| compound | symmetry | case | functional | remark | result |
|---|---|---|---|---|---|
| TiNi12Sb3 | P4/mmm | Au substituting for Ni (site 2 of 5), 8.33% Au | r2SCAN | - | electronic DOS in a window of about ±0.4 eV centered on the Fermi energy 0.734 states/eV per atom |
| BaMgGa3 | I-4m2 | neutral B interstitial, 25-atom cell | r2SCAN+SOC | - | electronic DOS in a window of about ±0.4 eV centered on the Fermi energy 0.336 states/eV per atom |
| ZrCl₂I₂ | P2/c, monoclinic | - | HSE06+D3(BJ) | - | theoretical maximum gap around the Fermi energy 3.046 eV; theoretical HOMO-LUMO energy gap ΔE_HL 3.046 eV |
| Ru₂Mo₅MnC₄N₄ | Cm, monoclinic | intermediate defect pair | r2SCAN | - | electronic DOS in a window of about ±0.4 eV centered on the Fermi energy 0.490 states/eV per atom |
| AgSb₂F₁₂ | P-1, triclinic | nanosheet, N = 2 layers | LDA | - | workfunction 9.81 eV |
| Pt5NiGeSi2 | Amm2 | (010) surface, 5.8 Å film | r2SCAN | - | electronic DOS in a window of about ±0.2 eV centered on the Fermi energy 0.506 states/eV per atom |
| Li4MoO5 | P-1 | H substituting for O (site 2 of 5), 1 in 20 | HSE06 | doubtful: differences from other cells or methods may come from unequal k-meshes, smearings or other settings | largest atomic spin magnetic moment 0.544 μ_B |
| Ga₅Sc₄Ca | P4/mmm, tetragonal | (110) surface, film 9.5 angstroms in thickness | HSE06 | - | electronic DOS in a window of about ±0.2 eV centered on the Fermi energy 0.376 states/eV per atom |
| GaZn₆Ag₃B₂O₁₂ | I222, orthorhombic | - | r2SCAN | - | excess enthalpy over a mechanical mixture of I-42m AgZn₂BO₄ and I-42m AgZn₂GaO₄ 9.303 meV atom⁻¹ |
| Ni₂MgSi₂ | - | (100) slab, approximately 11 Å thick, indexed in the ordered unit cell, with Sc on the outermost Mg sites | r2SCAN | - | electronic DOS in a window of about ±0.2 eV centered on the Fermi energy 0.505 states/eV per atom |
| ZnCu₃Ca₄ | Pmm2, orthorhombic | neutral zinc vacancy defect (VZn), supercell of 32 atoms | r2SCAN | - | maximum atomic displacement in the host lattice 0.126 angstrom |
| Ga2AlSb3 | P31m | Te substituting for Sb (next to 4 Ga), 1 in 18 | r2SCAN+SOC | doubtful: it includes the strain energy of another functional's geometry | energy of substitution 0.38 eV |